Calculated properties

1. zirconium molybdenum carbide Zr7Mo5C12 (P-62m, #189), (11-23)-oriented surface: r²SCAN surface energy 2.40 J/m2
2. YMgAlGeO6 (C2), (100) surface: r²SCAN surface energy 2.98 J/m2
3. TiCoGa5 intermetallic (P4/mmm, #123), (100)-oriented surface, ISPIN = 1: r2SCAN+rVV10 surface energy 1.38 J/m2
4. eta2-CuAl (C2/m), (51-1) surface: r²SCAN surface energy 1.44 J/m2